Simulation summary

With r2SCAN, we obtain for YGa2BO6 (space group C2/c) a number of electrons in occupied 2p states per B atom of 1.0, a centre of gravity of the occupied B 2p states with respect to the top of the valence band of -4.91 eV, a number of electrons in occupied 2p states per O atom of 4.9 and a centre of gravity of the occupied O 2p states with respect to the top of the valence band of -2.28 eV.
With r2SCAN, we obtain for Ag2P2O7 (space group C2/m) a hole mass along the b-axis of 0.77 m0, a hole effective mass mh* at 18° to the [101] axis of 2.8 m0 and a hole effective mass mh* at 8° to the [10−1] axis of 8.2 m0.
Calculations on Sr2TiMoO6 (space group Pmmm) with r²SCAN+U yield a strontium electric field gradient (Vzz) of -1.01 ×10²¹ V/m², a (Vxx − Vyy)/Vzz at the Sr site of 0.18, a Sr quadrupolar coupling magnitude of 7.46 MHz, a Sr NQR frequency ν_NQR (highest line) of 1.24 MHz, a titanium electric field gradient (Vzz) of 2.30 ×10²¹ V/m² and a (Vxx − Vyy)/Vzz at the Ti site of 0.77.
With r2SCAN, we obtain for Ca12PtZn6 (space group Im-3) an average Bader volume per Ca atom of 18.6 Å3, an average Bader volume per Pt atom of 76.0 Å3 and an average Bader volume per Zn atom of 41.3 Å3.
Calculations on 237Np Mössbauer spectroscopy of UNpO4 (space group R-3m) with r2SCAN yield a δIS (Np, rel. to NpAl2) of -1 mm/s.
With r²SCAN+rVV10, we obtain for Ac3SbN2 (space group Cmcm) an enthalpy of formation of -1.37 eV per atom.
With r2SCAN, we obtain for α-tetragonal B a worst-axis resistivity scaling figure of merit ρ0 × λ of 25.8 ×10⁻¹⁶ Ω m².
Calculations on MgMnSnCl6 (space group P-31c) with r²SCAN+U+rVV10 yield an enthalpy of formation of -1.62 eV per atom.
With r²SCAN+U, we obtain for Mg30CoCrO32 (space group P4/mmm) an average Bader volume per Mg atom of 4.5 Å3, an average Bader volume per Co atom of 10.9 Å3, an average Bader volume per Cr atom of 7.7 Å3 and an average Bader volume per O atom of 13.9 Å3.
With r²SCAN+rVV10, we obtain for C6H6N2O (space group P21/c) a hole mass along the b-axis of 5.6 m0, a valence-band hole effective mass at an angle of 3° to c of 6.3 m0 and a mh* (3° from a*) of 46 m0.
Calculations on Na4NiU3N8 (space group C2/m) with r2SCAN yield an enthalpy of formation of -0.91 eV per atom.
Calculations on C16H14Br2CuN2O4 (space group C2/c) with r²SCAN+rVV10 yield a volume per atom of 10.2 Å3/atom.
With r²SCAN+U, we obtain for Tl2ZnVF6 (space group Fm-3m) a number of electrons in occupied 6s states per Tl atom of 1.9, a centre of gravity of the occupied Tl 6s states with respect to the top of the valence band of -4.57 eV, a number of electrons in occupied 6p states per Tl atom of 0.5, a centre of gravity of the occupied Tl 6p states with respect to the top of the valence band of -6.13 eV, a number of electrons in occupied 3d states per Zn atom of 10 and a centre of gravity of the occupied Zn 3d states with respect to the top of the valence band of -6.49 eV.
With r²SCAN+rVV10 shifted to the HSE06 gap, we obtain for La2CdCl8 (space group C2/m) a refractive index at 589 nm at 33° to the c axis of 1.84, a RI at 589 nm (vibration direction 35° from a) of 1.90 and a refractive index for 589 nm light polarised parallel to the b-axis of 1.94.
With r²SCAN+rVV10, we obtain for Bi3SbSe6 (space group P21/m) a mean Bader effective charge QB of Bi of 1.13 e, a mean Bader effective charge QB of Sb of 1.01 e and a mean Bader effective charge QB of Se of -0.73 e.
Calculations on CdC2O4·3H2O (space group P-1) with r²SCAN+rVV10 yield a bulk modulus B of 32 GPa.